Calculations on Ba2Mn2Ni8Be5SiAs4 (space group I4/mmm, No. 139) with r²SCAN (remark: the magnetic order is undecided) yield a net spin moment of 0.1 Bohr magnetons per atom.